Computed values

crystal & symmetry & system & method & remark & result \\
\hline
IrIn$_{6}$Se$_{2}$S & P1 & Te substituting for Se (Te$_\text{Se}$) (5-fold site), 1 in 6 & SG4 & - & electronic DOS in a window of about ±0.4 eV centered on the Fermi energy 0.218 states/eV per atom \\
CoCrAs$_{2}$(100) surface & Pmn2$_{1}$ & 5.2 Å film & DFT (LDA) & - & electronic DOS in a window of about ±0.4 eV centered on the Fermi energy 0.999 states/eV per atom; spin polarization near E$_{F}$ 8.73 %; largest atomic spin magnetic moment 2.829 μ_B \\
Ca2MgRh4As3 & P-4m2 & - & DFT-HSE06 & - & electronic DOS in a window of about ±0.4 eV centered on the Fermi energy 0.392 states/eV per atom \\
CrCuAl & P4/nmm & Cd substituting for Al, 1 in 8 & DFT-r2SCAN & - & electronic DOS in a window of about ±0.4 eV centered on the Fermi energy 0.415 states/eV per atom \\
V$_{8}$GaC$_{4}$ & P$\bar{1}$ & neutral Ga-on-vanadium antisite (Ga$_\text{V}$) (site 1 of 4), 26-atom cell & DFT-HSE06 & - & electronic DOS in a window of about ±0.4 eV centered on the Fermi energy 0.427 states/eV per atom \\
LaPt6Ga4 & P-6m2 & Hg substituting for Ga (9-fold site), 1 in 12 & DFT-PBEsol & - & electronic DOS in a window of about ±0.4 eV centered on the Fermi energy 0.408 states/eV per atom \\
Zr$_{6}$Ga$_{2}$P & P$\bar{6}$2m & - & HISS & - & electronic DOS in a window of about ±0.4 eV centered on the Fermi energy 0.582 states/eV per atom \\
Sr$_{3}$Al$_{2}$SnO$_{9}$ & P$\bar{3}$m1 & Si substituting for Al (Si$_\text{Al}$), 25% Si & DFT-r2SCAN & doubtful: the average over energy may be far from the value at the Fermi level itself, and can even change the other way & electronic DOS in a window of about ±0.4 eV centered on the Fermi energy 0.476 states/eV per atom \\
Mg$_{3}$ZnAl$_{3}$ & P6$_{3}$/m & - & DFT (LDA) & doubtful & electronic DOS in a window of about ±0.4 eV centered on the Fermi energy 0.371 states/eV per atom \\
YRuSi & P4/nmm & - & DFT-r2SCAN & - & electronic DOS in a window of about ±0.4 eV centered on the Fermi energy 0.589 states/eV per atom \\
Ga$_{2}$NAs & R3m & C substituting for N (C$_\text{N}$), 1 in 7 & optB88-vdW & doubtful & electronic DOS in a window of about ±0.4 eV centered on the Fermi energy 0.129 states/eV per atom \\
Sc$_{3}$Co$_{2}$In$_{4}$ & P$\bar{6}$ & - & DFT-r2SCAN & - & electronic DOS in a window of about ±0.4 eV centered on the Fermi energy 0.518 states/eV per atom; spin polarization near E$_{F}$ -17.08 %; largest atomic spin magnetic moment 0.945 μ_B \\
Ca2Pt3Sb & R-3m & neutral Ca-on-Sb antisite, 24-atom cell & MS1 & - & electronic DOS in a window of about ±0.4 eV centered on the Fermi energy 0.481 states/eV per atom \\
Nb3Bi & Pm-3n & Sb substituting for Bi, 1 in 8 & BEEF-vdW & - & electronic DOS in a window of about ±0.4 eV centered on the Fermi energy 0.695 states/eV per atom \\
TiMoAl6 & P4/mmm & Si substituting for Al (next to 8 Al and 4 Ti), 1 in 24 & DFT-PBEsol & - & electronic DOS in a window of about ±0.4 eV centered on the Fermi energy 0.398 states/eV per atom \\
Pt$_{3}$Ag$_{5}$ & P4/mmm & neutral vacancy on the Ag sublattice (V$_\text{Ag}$) (site 1 of 3), 32-atom cell & DFT (LDA) & doubtful & electronic DOS in a window of about ±0.4 eV centered on the Fermi energy 0.754 states/eV per atom \\
Mg$_{2}$YSi$_{2}$ & P4/mmm & neutral vacancy on the Y sublattice (V$_\text{Y}$), 30-atom cell & HSEsol & - & electronic DOS in a window of about ±0.4 eV centered on the Fermi energy 0.243 states/eV per atom \\
Cu$_{9}$GaAl$_{2}$ & P4/mmm & Si substituting for Al (Si$_\text{Al}$), 1 in 8 & DFT-PBEsol & - & electronic DOS in a window of about ±0.4 eV centered on the Fermi energy 0.289 states/eV per atom \\
Ti4NbGa3 & I4/mmm & - & DFT-r2SCAN & - & electronic DOS in a window of about ±0.4 eV centered on the Fermi energy 0.543 states/eV per atom \\
ZrIn$_{6}$ & Fm$\bar{3}$m & neutral interstitial H (H$_\text{i}$), 28-atom cell & DFT-HSE06 & - & electronic DOS in a window of about ±0.4 eV centered on the Fermi energy 0.458 states/eV per atom \\
VCo7 & P-6m2 & neutral Co vacancy (site 1 of 3), 24-atom cell & SOGGA & doubtful & electronic DOS in a window of about ±0.4 eV centered on the Fermi energy 1.131 states/eV per atom; spin polarization near E$_{F}$ -46.61 %; net spin magnetization integrated over the cell 23 μ_B; largest atomic spin magnetic moment 1.582 μ_B \\
MoWPd$_{2}$Pt$_{2}$ & Pmm2 & - & mBEEF & - & electronic DOS in a window of about ±0.4 eV centered on the Fermi energy 0.563 states/eV per atom \\
SnGe$_{4}$ & C2/m & neutral vacancy on the Ge sublattice (V$_\text{Ge}$) (site 4 of 4), 30-atom cell & optB88-vdW & - & electronic DOS in a window of about ±0.4 eV centered on the Fermi energy 0.240 states/eV per atom \\
NbW$_{3}$Se$_{7}$Te & P3m1 & - & r2SCAN+SOC & - & electronic DOS in a window of about ±0.4 eV centered on the Fermi energy 0.254 states/eV per atom \\